Computed values

We ran r2SCAN on tetragonal Hg₂GeSiBi₄ (#82) (remark: without LO-TO splitting) and found that its highest zone-center phonon is 277 cm⁻¹.
We ran PBEsol on L12 Ni3Sn (Pm-3m) (+1.6% uniaxial strain along [001]) and found that its lowest optical phonon at the zone centre (negative if imaginary) is 139.5 cm⁻¹.
We ran BLYP on rhombohedral Ba₂AuO₂Br (#166) and found that its static dielectric constant is 9.5.
We ran r2SCAN on trigonal In₈N₅P₃ (#156) (remark: without LO-TO splitting) and found that its highest zone-center phonon is 543 cm⁻¹.